SrCaNiSi₃ (space group No. 189) by PBEsol => formation energy -0.5 eV per atom
SnGe2 (space group Imma), (110) surface, 4.0 Å film, hydrogen-capped by r2SCAN+rVV10 => electron affinity 2.7 eV
Pb₃O₄ (1 0 0) (space group No. 55), film 13.6 angstroms in thickness by r2SCAN => surface energy 0.3 J/m²
PdGaF₆ (0 1 0) (space group No. 2), film 3.7 angstroms in thickness by r2SCAN+SOC (remark: doubtful: it includes the strain energy of another functional's geometry) => surface energy 0.5 J/m²